First-principles data

crystal  symmetry  case  functional  remark  result
monoclinic gallium oxide  -  (Sn_Ga + Fe_Ga) complex, charge-state-specific ground-state geometry  DD-r2SCAN  the supercell may bias an open shell's anisotropy; not checked against measurements  lowest principal value of the elastic dipole (positive if it expands the crystal) (charge +1, Fermi level at the valence band top) 8.7 eV; middle principal value of the elastic dipole (positive if it expands the crystal) (charge +1, Fermi level at the valence band top) 10.7 eV; highest principal value of the elastic dipole (positive if it expands the crystal) (charge +1, Fermi level at the valence band top) 10.9 eV
amorphous SiO2 grafted with 4.1 Si-CH3 per nm²  -  one impact of a neutral 25 eV Ar atom, polar angle 0°, incoming line 0.98 Å from H (1.2 Å above top) and 1.54 Å from H (1.4 Å above top), 0 K substrate, depths below the host's highest atom, negative above it  r2SCAN molecular dynamics  the total energy wasn't well conserved; one trajectory, not a mean; a learned potential made the glass  kinetic energy of the projectile (at 45.2 fs) 6.72 eV; kinetic energy of the projectile (at 47.5 fs) 6.08 eV; kinetic energy of the projectile (at 124 fs) 5.07 eV; kinetic energy of the projectile (at 255.5 fs) 2.04 eV; kinetic energy of the projectile (at 389.3 fs) 0.68 eV; kinetic energy of the projectile (at 567.9 fs) 1.15 eV
4H-silicon carbide  P63mc  (Ti_Si + Cl_C) complex, 4H polytype, charge +1, spin 1, on the quasi-cubic site of C and the quasi-cubic site of Si, about Cs symmetry, nucleus: Cl with 3 Si at 2.24 to 2.57 Å and 1 Ti at 2.41 Å, part of the defect, 2.41 Å from the atom with the most spin  DD-PBE0 on HSE06 geometries  the ground state is unsure; the isotropic part lacks core polarization  isotropic ³⁵Cl hyperfine coupling a 40.0 MHz; axial ³⁵Cl hyperfine coupling b (A∥ = a + 2b) 0.59 MHz
Si(100)(2×1)-F, one F atop each dimer atom  -  etch step F(g) → F (on the site's own Sn), with none of the surface's bonds parted (the first reaction of F• near the Sn-Si back bond of (*Si)2SnF2; once the site has reacted with 1 F2; Sn in place of the reacting Si atom), cell area 1.18 nm²  r2SCAN+rVV10  this method missed its lab check on barriers; a barrierless path may exist; another bond may react more easily; its electronic state is in doubt; semilocal DFT tends to lower or remove radicals' barriers; the etchant has already bound at the start; the saddle may be that of another motion  activation barrier (from the start of the path) 0.07 eV; transition-state energy (relative to the separated reactants) -3.09 eV
hydroxylated monoclinic HfO2(-111), with 2.3 terminal OH and 2.3 bridging OH per nm²  -  gain peak (mostly the S-O stretch of O bonded to S) in the infrared difference spectrum (after less before, reacting groups only, field normal to the surface, 20 cm-1 line width) of the step OH* + MeSO3H → O3SMe* + H2O, 1.3 nm² cell  r2SCAN+rVV10  such values missed their lab check in r2SCAN+rVV10; the product may have lower forms  harmonic wavenumber 1252 cm-1
amorphous InGaZnO_x (In/Ga/Zn molar ratio 2/3/1)  -  O atom (neighbours Ga at 1.84 Å (which has 4 O), Ga at 1.86 Å (4 O), Zn at 2.01 Å (5 O)), quenched sample no. 3, free of defects, convolved with a 1 eV broadening function, energies calibrated on the observed peak of ZnO  r2SCAN with half a core hole  such values missed their lab check; a learned potential made the glass  onset of the O K-edge absorption (where the cross-section reaches 0.25 Mb) 532.54 eV; centroid of the O K-edge absorption (over 528 to 548 eV) 539.28 eV; peak energy of the O K-edge absorption (1st of 2 peaks) 535.1 eV; peak energy of the O K-edge absorption (2nd of 2 peaks) 538.5 eV
β-Si3N4  P63/m  Hg on Si's site, charge -3, spin 1/2, about Cs symmetry, nucleus: N with 2 Si at 1.64 Å and 1 Hg at 2.42 Å, 2.42 Å from the atom with the most spin, mean of 2 alike  r2SCAN on HSE06 geometries  this charge is never the stable one; in a test radical the isotropic part was over 25% off the all-electron value  isotropic ¹⁴N hyperfine coupling a 4.97 MHz; axial ¹⁴N hyperfine coupling b (A∥ = a + 2b) 2.02 MHz
reaction Ru(PhEt)(chd)* → Ru(cyclo[C(CH2CH2)CHCHCHCHCH])(chd)* + H* on Ru(10-15) precovered with 5.9 O per nm²  -  1.69 nm² cell, PhEt: ethylbenzene, chd: 1,3-cyclohexadiene  r2SCAN+rVV10//rev-vdW-DF2  the same calculation in rev-vdW-DF2 missed its lab check on clean surfaces' barriers; the layer rearranges into a higher form than its reference, and a lower one may exist; the search may have missed a lower arrangement of the layer; the clean surface was searched harder than the layer  energy of the transition state less that on the clean surface, both relative to the gas 2.55 eV
zinc-blende GaP  F-43m  Ga on P's site, charge +1, spin 3/2, about Td symmetry, nucleus: Ga with 4 Ga at 2.54 to 2.56 Å, part of the defect and with the most spin  HSE06  the ground state is unsure; the isotropic part lacks core polarization  isotropic ⁶⁹Ga hyperfine coupling a -130 MHz; axial ⁶⁹Ga hyperfine coupling b (A∥ = a + 2b) 0.00 MHz
uncovered (110) face of molybdenum  -  band of the symmetric Mo-N stretch of NH bonded to three Mo (one mode per cell) at the reacting site after the step NH2* → NH* + H* (earlier: NH2 is adsorbed alone), simulation cell of 1.1 nm²  rev-vdW-DF2  such values missed their lab check in r2SCAN+rVV10; the product may have lower forms  harmonic wavenumber 555 cm-1
O diffusion along the coincidence interface of Ir(111) with bcc Ta(110)  -  surface cell ratio 6:5, misorientation 19.5°, Ta strain ε1 = 0.8%, ε2 = -1.3%  RPBE  the same calculation in r2SCAN missed its lab check; an idealized interface; metastable, as the host can rebuild around the defect; the defect probably lies lower away from the interface  activation energy including any defect formation (along [-101]) 0.05 eV; activation energy including any defect formation (along [1-21]) 3.43 eV; activation energy in the easiest direction minus the bulk's -2.58 eV; activation energy in the easiest direction minus the bulk's, plus the segregation energy -5.33 eV
wurtzite AlN with Zn on 8.33% of the cation sites and Ti on 8.33% of the cation sites  -  (0001) film at 0% biaxial strain, one quasi-random Al40Zn4Ti4N48 cell, lowest unconstrained path found for polarization reversal in 48 formula units  PBEsol  not checked against measurements  switching barrier 79.2 meV per formula unit
HZO  Pc  (Ta_Hf + F_O) complex, polar orthorhombic, layer-by-layer Hf/Zr ordering on (001), defect charge -1, total spin 1/2, O site (nearest neighbors: 2 Hf + 2 Zr, avg. 2.19 Å), defect point group ≈ C1  r2SCAN on HSE06 geometries  this charge is never the stable one  net spin on all the F atoms 0.00 electrons; net spin on all the Hf atoms 0.05 electrons; net spin on all the O atoms 0.27 electrons; net spin on all the Ta atoms 0.55 electrons; net spin on all the Zr atoms 0.13 electrons
rhombohedral lanthanum aluminate  R-3c  Ta_i  G0W0 from r2SCAN + r2SCAN relaxation energies  a lower state may be missing; the guest may have taken a host atom's site; spin-orbit coupling matters here, and is left out; less sure for a partly filled d or f shell; r2SCAN misplaces the host's 4f levels; an unsure finite-size correction; the host's gap may be too narrow; not converged with the cell's size; not checked against measurements  transition level above valence band (+5/+4) 3.61 eV
a-La2Si2O7  -  reaction Si-O + HCl → Si-Cl + H-O of one molecule with one Si-O bond, single bond site chosen for a low-lying transition state (Si–O, 1.61 Å), Si attacked with 4 O bonded, O leaving with 1 Si and 2 La bonded at 99° and 109° to the bond, in the final (product) state  r2SCAN+rVV10  a learned potential made the glass; other bonds change too; the molecule falls apart with no barrier; the attacked bond doesn't fully break  Bader charge of the attacked Si 3.18 e; Bader charge of the leaving O -1.49 e; Bader charge of the molecule's Cl -0.76 e; Bader charge of the transferred H 0.67 e
bare AlN(10-10)  -  C atom (in C12H10Co2O6; bonded to O, C and 2 Co) of reacted dicobalt hexacarbonyl tert-butylacetylene (rearranged), coverage 0.59 per nm²  r2SCAN+rVV10  other products may be lower  bond length C-O 1.29 Å; bond length C-C 1.46 Å; shortest bond length C-Co 1.93 Å; longest bond length C-Co 1.94 Å; height above the adsorbate-free surface's top heavy atom 2.4 Å
wurtzite gallium nitride  -  (H_i + Mn_Ga) complex, charge 0, spin 5/2, about C3v symmetry, nucleus: Mn with 1 H at 1.90 Å and 4 N at 2.00 to 2.46 Å, part of the defect and with the most spin  PBEsol on HSE06 geometries  -  net spin on the atom (in its Voronoi cell) 4.150 electrons
monoclinic zirconia  P21/c  Pt_Zr, charge -1, spin 1/2, about C1 symmetry, nucleus: O with 1 Pt at 1.99 Å and 2 Zr at 2.06 to 2.09 Å, 1.99 Å from the atom with the most spin  DD-PBE0 on HSE06 geometries  this charge is never the stable one  isotropic ¹⁷O hyperfine coupling a -6.12 MHz; axial ¹⁷O hyperfine coupling b (A∥ = a + 2b) -2.39 MHz; quadrupole coupling eQVzz/h of ¹⁷O -5.98 MHz; net spin on the atom (in its Voronoi cell) 0.011 electrons
F diffusion along the Σ19 (116)[1-10] symmetric tilt grain boundary in bcc W  -  -  RPBE  the same calculation in r2SCAN missed its lab check  segregation energy from its most stable site in bulk W (negative if bound) -3.60 eV
Zn_Zr in a-Ru50Zr50  -  site average  PBEsol on r2SCAN geometries  the same calculation in r2SCAN missed its lab check; a learned potential made the glass; only 1 site gave a value; sites were chosen for an easy hop of the host's atom  activation energy of the vacancy hop relative to Zr's own (barrier difference less binding) 0.01 eV
PtSSe over SnS2 (S, Pt and Se planes from the bottom up) under AbC AbC-to-AbC BcA sliding  -  stacking written from the bottom layer up, anion sites capitalized, lattice mismatch fully accommodated by strain  r2SCAN+rVV10  not checked against measurements  interlayer binding energy (in AbC AbC stacking) 17.78 meV/Å²; sliding barrier (out of AbC AbC stacking) 20.78 meV per unit cell; sliding barrier per area (out of AbC AbC stacking) 1.821 meV/Å²; sliding barrier (out of AbC BcA stacking) 19.75 meV per unit cell; peak interlayer shear stress (out of AbC AbC stacking) 454 MPa
α-Al2O3  R-3c  vacancy of O next to a vacancy of O, net spin 0 μB at charge +2 and 1 μB at charge +1  r2SCAN  this method missed its lab check  transition level above valence band (+2/+1) 2.90 eV; transition level below conduction band (+2/+1) 4.26 eV
vapor-phase reaction of the amidinate Rh(Me-amd)(CO)2 with CH4 yielding RhH(Me-amd)(CH3)(CO)2  -  Me-amd: N,N'-dimethylacetamidinate  transition-state theory with Eckart tunneling on ωB97M-V//ωB97X-D3(BJ)  this method missed its lab check on rates; may be far slower at low pressure  log10 of the reaction probability per collision (100 °C, high-pressure limit) -26.1; log10 of the reaction probability per collision (200 °C, high-pressure limit) -21.4; log10 of the reaction probability per collision (300 °C, high-pressure limit) -18.3; log10 of the reaction probability per collision (400 °C, high-pressure limit) -16.0
Sr5Ti4O13 in the Ruddlesden-Popper structure with lanthanum on strontium sites and scandium on titanium sites (2 La and 2 Sc in 2 formula units)  -  most stable ordering found, relaxed to zero stress, space group P-1, a ≤ b in the undistorted Ruddlesden-Popper cell, single domain at 0 K, clamped lattice  PBEsol  the same calculation in r2SCAN+rVV10 missed its lab check  mean static permittivity 91.8; static permittivity along a 145; static permittivity along b 97.3; static permittivity along c 32.8